First-principles data

transition-state theory on ωB97M-V//r²SCAN+rVV10 gives the reaction O-H* + Mo(NtBu)2(NMe2)2 → O-Mo(NtBu)2(NMe2)* + HNMe2 (Mo(NtBu)2(NMe2)2 = bis(tert-butylimido)bis(dimethylamido)molybdenum) at a full inhibitor layer of butylphosphonic acid (bound by BuPO3H2 + OH* → PC4H10O3* + H2O; 5.4 per nm²) on amorphous Al2O3 with 7.2 OH/nm² (1.11 nm² slab cell, gas phase at 10 Pa) (remark: not checked against measurements; crowded by its periodic images; from a constrained structure, not a true saddle; one patch of a glass that a learned potential made; the reference layer relaxed to a lower form; the slab has a lower form; with estimated vibrations) a log10 k_fwd (k_fwd in s⁻¹, adsorbed reactant) at 250 °C of -159.4. transition-state theory on rev-vdW-DF2//r²SCAN+rVV10 predicts that the reaction [C4H11N]* + MoO2Cl2 → [C4H11N]·MoO2Cl2 at a full inhibitor layer of butylamine (bound by BuNH2 → C4H11N*; 1.7 per nm²), less one molecule per cell, on a-Si3N4 with 4.3 NH2/nm² and 4.3 NH/nm² (1.16 nm² slab cell, gas phase at 10 Pa) (remark: not checked against measurements; its edge-sharing tetrahedra may be unusually reactive; one patch of a glass that a learned potential made; the reference layer relaxed to a lower form; the slab has a lower form; with estimated vibrations) has a log10 k_fwd (k_fwd in s⁻¹, adsorbed reactant) at 400 °C of -1.2. transition-state theory on rev-vdW-DF2//r²SCAN+rVV10 predicts that the reaction Ru(chd)(CO)2* + H2 → Ru(chd)(CO)(H2)* + CO (with the co-reactant's H-H bond parted) on amorphous SiO2 with 4.1 OH per nm², carrying the product of Ru(chd)(CO)3 → Ru(chd)(CO)2* + CO (1.45 nm² cell, gas at 10 Pa) (remark: not checked against measurements; a higher saddle may lie on the way; one patch of a glass that a learned potential made; the precursor's own reaction is doubtful; the slab has a lower form) has a log10 k_fwd (k_fwd in s⁻¹, adsorbed reactant) at 250 °C of -3.1. transition-state theory on optB88-vdW//r²SCAN+rVV10 gives the reaction [C4H9S]* + AlMe2(OiPr) → Me* + [C4H9S]AlMe(OiPr)* (AlMe2(OiPr) = isopropoxodimethylaluminium) at a full inhibitor layer of butanethiol (bound by BuSH → C4H9S* + ½ H2; 5.7 per nm²), less one molecule per cell, on clean Ru(0001) (1.57 nm² slab cell, gas phase at 10 Pa) (remark: not checked against measurements; from a constrained structure, not a true saddle; the top may be a constrained point on the way into the layer; with estimated vibrations) a log10 k_fwd (k_fwd in s⁻¹, adsorbed reactant) at 250 °C of 8.9. transition-state theory on optB88-vdW//r²SCAN+rVV10 predicts that the reaction Mo(CO)6 → Mo(CO)5* + CO* at a full inhibitor layer of methanesulfonic acid (bound by MeSO3H → CH3SO3* + ½ H2; 5.9 per nm²), less one molecule per cell, on clean Mo(110) (1.54 nm² slab cell, gas phase at 10 Pa) (remark: not checked against measurements; an unconfirmed saddle; the reference layer relaxed to a lower form; with estimated vibrations) has a log10 k_fwd (k_fwd in s⁻¹, adsorbed reactant) at 250 °C of 0.5. transition-state theory on rev-vdW-DF2//r²SCAN+rVV10 predicts that the reaction Hf(NMe2)4 → HfC8H24N4(H)* (in which the surface's O-H bond parts, with what it took from the surface in brackets; Hf(NMe2)4 = tetrakis(dimethylamido)hafnium) at a full inhibitor layer of benzenethiol (bound by PhSH + OH* → C6H5S* + H2O; 4.2 per nm²), less one molecule per cell, on amorphous HfO2 with 6.7 OH/nm² (1.19 nm² slab cell, gas phase at 10 Pa) (remark: not checked against measurements; an unconfirmed saddle; one patch of a glass that a learned potential made; with estimated vibrations) has a log10 k_fwd (k_fwd in s⁻¹, adsorbed reactant) at 250 °C of 7.9. transition-state theory on HSE06-D3(BJ)//r²SCAN+rVV10 gives the reaction BuPO3H2 → O2P(OH)Bu* + H* (by O-H scission; BuPO3H2 = butylphosphonic acid) on Cu2O(100) with 5.6 bridging OH per nm² (a model of copper's native oxide) (1.43 nm² cell, gas at 10 Pa) (remark: r2SCAN+rVV10 missed its lab check on sticking probabilities; a lower path may exist; with estimated vibrations) a log10 k_fwd (k_fwd in s⁻¹, adsorbed reactant) at 250 °C of 6.8. transition-state theory on optB88-vdW//r²SCAN+rVV10 predicts that the reaction Mo(cht)(CO)3 → C10H7MoO3* + H* (by C-H scission, on the surface's metal atoms; Mo(cht)(CO)3 = tricarbonyl(cycloheptatriene)molybdenum) at a full inhibitor layer of butanethiol (bound by BuSH → C4H9S* + ½ H2; 5.6 per nm²) on clean TiN(100) surface (1.78 nm² slab cell, gas phase at 10 Pa) (remark: not checked against measurements; from a constrained structure, not a true saddle; its electronic state is in doubt; other bonds change too; the inhibitors move aside, over an unknown barrier; the reference layer relaxed to a lower form; with estimated vibrations) has a log10 k_fwd (k_fwd in s⁻¹, adsorbed reactant) at 250 °C of -57.1. transition-state theory on rev-vdW-DF2//r²SCAN+rVV10 gives the reaction Mo(MeCp)(CO)2(NO) → C8H6MoNO3* + H* (by C-H scission; Mo(MeCp)(CO)2(NO) = dicarbonyl(methylcyclopentadienyl)(nitrosyl)molybdenum) on clean Cu(111) (0.88 nm² slab cell, gas phase at 10 Pa) (remark: this method missed its lab check on sticking probabilities; a lower path may exist; with estimated vibrations) a log10 k_fwd (k_fwd in s⁻¹, adsorbed reactant) at 250 °C of -1.8.